Calculated properties

Formula	Space group	Case	Method	Computed E_g [eV]	expt.
orthorhombic PtSi	Pnma	ε_biax = +2% in the (001) plane	DFT (LDA)	0.0	unstrained PtSi (B31, Pnma): band gap 0 eV (a metal, no gap)